Computed values

Calculations on a single Co adatom on one layer of pseudomorphic Cu on Ir(111) with r²SCAN+rVV10 (remark: not checked against measurements; the added element's arrangement is assumed) yield a hopping diffusion barrier in the easiest direction of 0.084 eV and a barrier for exchange with a surface atom of 0.484 eV.